First-principles data

Crystal	System	Theory	Remark	¹⁷O Fermi contact term [MHz]	¹⁷O dipolar hyperfine coupling T (A∥ = a_iso + 2T) [MHz]
monoclinic HfO2	complex formed by calcium incorporated on the hafnium sublattice and sulfur incorporated on the oxygen sublattice, charge +1, spin 1/2, on the O site with 3 Hf at a mean 2.08 Å, about C1 symmetry, nucleus: O with 4 Hf at 2.12 to 2.28 Å, 2.82 Å from the atom with the most spin	r2SCAN on HSE06 geometries	this charge is never the stable one; in a test radical the isotropic part was over 25% off the all-electron value	-5.18	-2.29